HSE06 hybrid DFT run on Nb3ZnNaO9 in R-3, #148 finished: computed direct gap E_g^dir = 4.89 eV
r²SCAN, from the Fermi surface run on Th2AuN2 in I4/mmm, #139 finished: direction-averaged plasma frequency = 3.37 eV
HSE06 hybrid DFT run on SnSO4 in C2, #5 finished: computed direct gap E_g^dir = 4.67 eV
HSE06 hybrid DFT run on β-Ga2O3 in C2/m, #12 finished: magnetization M = 0.00 μB/atom
r2SCAN meta-GGA run on CuInGeSiAs4 in I-4 finished: magnetization M = 0.00 μB/atom
HSE06 hybrid DFT run on CdRuSrH6 in F-43m, #216 finished: computed VBM–CBM gap = 3.91 eV
r2SCAN meta-GGA run on TlCa3As3 in Pnma, #62 finished: magnetization M = 0.00 μB/atom
r²SCAN+D4, averaged at 300 K run on BiCl3 in Pnnm, #58 finished: direction-averaged hole mass = 1.38 m_0
r²SCAN, of the electrons alone, at long wavelengths run on Zr6Rb12AsF33 in P1, #1 finished: refractive index (RI) = 1.572, optical birefringence = 0.191
r²SCAN with independent particles and r²SCAN's gap, where absorption reaches 1 per μm run on IrCa2H5 in I4mm, #107 finished: photon energy at which the absorption coefficient reaches 1 μm⁻¹ = 1.05 eV
r2SCAN meta-GGA run on SrGa2As2 in P63/mmc finished: mean atomic volume = 24.4 A^3/atom
r2SCAN meta-GGA run on NbS2ICl in P-1, #2 finished: high-frequency dielectric constant ε_∞ = 5.72